- LuBi (lutetium monobismuthide) [No. 194]: r²SCAN magnetic moment per atom 0.00 μB/atom
- L12 AgPt₃: r²SCAN magnetic moment per atom 0.00 μB/atom